Calculated properties

1. TiGe2O6 (space group Pnnm): DFT-r2SCAN net magnetic moment 0.0 μB per atom
2. Pa2Os2Ir4B (space group I4/mmm): DFT-r2SCAN net magnetic moment 0.0 μB per atom